Calculated properties

Sc4Pd3 (No. 166) by r2SCAN -> enthalpy of formation -0.74 eV/atom